1. amorphous ZrO$_2$ with a crystalline MoTiN$_2$ metal gate: r2SCAN with HSE06 band edges (remark: a learned potential made the glass; doubtful) hole barrier height 4.202 eV
2. hexagonal Ti$_2$GaC (0001)/hexagonal K$_3$Bi (0001) interface: r2SCAN+rVV10 shortest distance across the interface 2.71 Å, interfacial dipole 2.61 eV
3. tetragonal TiAl (101)/monoclinic Bi$_2$Se$_3$O$_{10}$ (110) interface: r2SCAN+rVV10 (remark: this method failed a lab check: work of separation) work of separation 4.12 J/m²
4. c-BN (110) covered by Ti$_2$AlN: r2SCAN with HSE06 band edges (remark: this method failed its lab check) electron barrier height 3.28 eV, hole barrier height 2.51 eV
5. In$_{0.125}$Ga$_{0.875}$As$_{0.5}$P$_{0.5}$/GaP heterostructure, pseudomorphic on GaP(001): HSE06 + spin-orbit coupling electron barrier from the first layer into the second layer 0.047 eV, hole barrier from the first layer into the second layer 0.467 eV, calculated band gap E$_g$ of the first layer 1.705 eV, calculated band gap E$_g$ of the second layer 2.218 eV
6. interface between Ge and the Si(110) substrate: hybrid DFT (HSE06) hole barrier from Ge into Si 0.90 eV, electron barrier from Si into Ge -0.02 eV
7. GaAs/In$_x$Al$_{1-x}$P (x = 0.625) heterostructure, pseudomorphic on GaAs(001): HSE06 + spin-orbit coupling electron barrier from the first layer into the second layer 0.282 eV, hole barrier from the first layer into the second layer 0.599 eV, calculated band gap E$_g$ of the first layer 1.304 eV, calculated band gap E$_g$ of the second layer 2.185 eV
8. amorphous HfO$_2$ with a crystalline Ir$_3$Mo metal gate, with 4.5 O/nm² at the interface: DFT (r2SCAN) (remark: a learned potential made the glass) Φ$_m$,vac (separated metal slab) 5.890 eV, unrelaxed W$_{ad}$ 2.386 J/m²
9. InAs0.125P0.875/In0.3125Ga0.6875As on InAs0.125P0.875(001): HSE06 + spin-orbit coupling electron barrier from the first layer into the second layer -0.237 eV, hole barrier from the first layer into the second layer -0.457 eV, calculated band gap E$_g$ of the first layer 1.227 eV, calculated band gap E$_g$ of the second layer 0.532 eV
10. amorphous ScO$_{1.29}$N$_{0.14}$/InAlAs$_2$ interface: dielectric-dependent PBE0 (remark: a learned potential made the glass; this method failed its lab check) calculated electronic band gap of the insulating layer 5.055 eV
11. rhombohedral ZnPtF$_6$ (01-12)/orthorhombic CdP$_2$ (010) interface: r2SCAN+rVV10 work of separation 0.55 J/m², shortest distance across the interface 2.28 Å, interfacial dipole 2.63 eV
12. Rh (001)–SrF$_2$ (111) (fluorite type) interface: r2SCAN+rVV10 interfacial distance 2.29 Å
13. F-43m InP(110) on P-4m2 AlGaAs2(100) [zincblende (110)], fit 3: r2SCAN+rVV10 with HSE06 band edges (remark: this method missed its lab check) hole barrier from the film into the substrate -0.13 eV, electron barrier from the substrate into the film -0.50 eV
14. amorphous HfO$_2$ with a largely disordered Mg metal gate, with 4.5 O/nm² at the interface: DFT (r2SCAN) (remark: a learned potential made the glass) Φ$_m$,vac (separated metal slab) 3.808 eV
15. amorphous Al0.6B0.4O1.5 on GaN: r2SCAN with hybrid band edges (remark: a learned potential made the glass; this method failed a lab check: barrier for electrons) electron barrier from the semiconductor into the insulator 3.432 eV
16. Nb(110) on Sr-ended SrZrO3(010) (orthorhombic perovskite structure): r2SCAN+rVV10 interfacial distance 2.49 Å